{"formula": "InGaZnO4", "sg": "P2/m", "case": "Hf on In's site next to a vacancy of Zn, with its cations ordered, in its lowest form at each charge", "xc": "DFT (r2SCAN)", "remark": "not checked against measurements", "lowest diagonal component of the elastic dipole tensor in its principal axes, for charge state -1 and a Fermi level at the valence band edge (positive if it swells the crystal) [eV]": -7.4, "middle eigenvalue of the elastic dipole tensor, charge state -1, E_F at the valence band maximum (positive for lattice expansion) [eV]": -1.9, "largest principal value of the elastic dipole tensor in charge state -1 with the Fermi level at the VBM (positive for lattice expansion) [eV]": 0.9}
{"formula": "dimerized (100) face of Si0.5Ge0.5 (2×1 reconstruction, every dimer atom singly H-terminated)", "case": "reaction Ge-H* + SiH2Cl2 → Ge-SiH2Cl* + HCl, slab cell with a surface area of 1.22 nm²", "xc": "r²SCAN+rVV10", "remark": "one random arrangement of the alloy", "d_TS(H–Cl) of the bond formed in the reaction [angstrom]": 1.87, "d_TS(Si–Ge) of the bond formed in the reaction [angstrom]": 2.73, "Ge–H separation at the saddle point for the bond that breaks [angstrom]": 1.80, "Si–Cl separation at the saddle point for the bond that breaks [angstrom]": 2.77, "lower limit of the transition-state imaginary frequency [1/cm]": 533}
{"formula": "dissociation of adsorbed O3 into adsorbed O2 and O on O-precovered Ir(111) (9.7 O atoms per nm²)", "case": "lateral cell area: 1.03 nm²", "xc": "RPBE//rev-vdW-DF2", "remark": "not checked against measurements; the layer rearranges into a higher form than its reference, and a lower one may exist; it may split as it lands; the search may have missed a lower arrangement of the layer", "Δ_rE for separately adsorbed species [eV]": -0.82}
{"formula": "SrTiO3/CaHfO3 superlattice (perovskite structure, (001) orientation)", "case": "1 and 1 cation planes in turn, stress-free, space group Pc, pseudocubic axes a ≤ b, single domain at 0 K and fixed strain", "xc": "DFT-LDA", "remark": "the same calculation in r2SCAN+rVV10 missed its lab check; the cell is polar, so this may be a frozen ferroelectric's response; omits the quantum motion that keeps real SrTiO3 non-polar", "dielectric constant κ normal to the layers, averaged over the field range ±1 MV/cm": 63.8, "polarization induced by 1 MV/cm (normal to the layers, in the stiffer sense) [μC/cm²]": 5.15, "energy density stored at 1 MV/cm (normal to the layers, in the stiffer sense) [J/cm³]": 2.52, "polarization induced by 1 MV/cm (normal to the layers, in the softer sense) [μC/cm²]": 5.97, "energy density stored at 1 MV/cm (normal to the layers, in the softer sense) [J/cm³]": 3.07}
{"formula": "one antimony atom incorporated on the silicon sublattice in the outermost plane of the silicon-terminated (10-12) face of NbSi2", "xc": "rev-vdW-DF2", "remark": "this method missed its lab check on pure metals", "Sb-on-Si defect formation energy E_f (chemical potentials: gas-phase SbH3 − 3/2 H2 for Sb, elemental solid for Si) [eV]": -2.08, "energy of segregation from the corresponding site 4.1 Å deep to this site (negative if favorable) [eV]": -1.96}
{"formula": "lanthanum-doped wurtzite ZnO (4.17% of the cation sites) with 2.08% compensating cation vacancies", "case": "zero pressure, one Zn45La2O48 SQS, single-domain state", "xc": "DFT (PBEsol)", "remark": "the same calculation in r2SCAN+rVV10 missed its lab check", "d33 [pm/V]": 13.1, "d31 [pm/V]": -6.2, "d15 [pm/V]": -13.0, "d33,f (clamped film, along c) [pm/V]": 6.89}
{"formula": "phosphosilicate glass with one P to eight Si (modelled as Si32P4O74)", "case": "reaction P-O + NH3 → P-NH2 + H-O of one molecule with one P-O bond, at one 1.57 Å bond picked as typical, with the attacked P bonded to 4 O, and the leaving O to 1 P and 1 Si at an angle of 134° to the bond", "xc": "r²SCAN+rVV10", "remark": "the glass is a bond-switching model", "zero-point contribution to the precursor-state energy (referenced to the gas-phase molecule and pristine glass) [eV]": 0.05}
{"formula": "amorphous oxide with a metal composition of In:Ga:Zn = 1:3:2", "case": "Ga atom (with a share of the trapped electrons; neighbours O at 1.90, 1.92 and 1.93 Å; nearest metal Ga at 2.57 Å; 1.55 Å from the defect) at an O vacancy (charge 0; the missing O was bonded to 2 Ga and 1 Zn; nearest metals Ga at 1.5 Å, Ga at 1.8 Å, Zn at 2.7 Å, Ga at 3.4 Å and Zn at 3.5 Å)", "xc": "LAK ΔSCF on r²SCAN geometries", "remark": "not checked against measurements; a learned potential made the glass", "Ga 2p binding energy relative to the average for gallium in the defect-free film [eV]": -0.27}